Computed values

| crystal | space group | system | functional | a_iso(¹⁴N) [MHz] | dipolar hyperfine coupling T of ¹⁴N (A∥ = A_iso + 2T) [MHz] | ¹⁴N nuclear quadrupole coupling constant [MHz] | asymmetry parameter of the electric-field-gradient (EFG) tensor | atomic spin population (Voronoi partitioning) [electrons] | s contribution to the site's PAW-sphere spin magnetisation [electrons] |
|---|---|---|---|---|---|---|---|---|---|
| wurtzite AlN | P63mc | Ga on Al's site next to a vacancy of N, charge +2, spin 1/2, about Cs symmetry, nucleus: N with 3 Al at 1.88 to 1.91 Å and 1 Ga at 1.90 Å, 1.9 Å from the atom with the most spin | DFT-HSE06 | 5.58 | 2.51 | 1.49 | 0.18 | 0.046 | 0.002 |